DFT results

formula	case	method	remark	result
InGaZnO4 (amorphous)	O atom (of a hydroxyl; neighbours Zn at 2.08 Å (which has 4 O), Ga at 2.13 Å (5 O), In at 2.18 Å (5 O); H at 0.974 Å; 0.97 Å from the defect) at interstitial H (charge +1; as a hydroxyl; nearest metals Zn at 2.5 Å, Ga at 2.5 Å, In at 2.6 Å, In at 3.4 Å and In at 3.4 Å)	HSE06 ΔSCF on r²SCAN geometries	a learned potential made the glass; without the cell's charged background, about 0.2 eV higher per unit of positive charge	core-level O 1s binding-energy shift (relative to its element's mean in the defect-free film) 1.53 eV
amorphous SiO2 with 4.1 OH per 100 Å² of surface	inhibitor layer of butylamine (bound by BuNH2 + OH* → C4H10N* + H2O), in-plane cell area 1.45 nm²	rev-vdW-DF2//r²SCAN+rVV10	r2SCAN+rVV10 missed its lab check on layers' densities and losses; one patch of a glass that a learned potential made; the full layer is unfavourable at 200 °C and 100 Pa; the slab has a lower form; this layer may not form	saturation coverage (until sites run out or further molecules gain over 0.6 eV less than the first) 3.4 molecules per nm²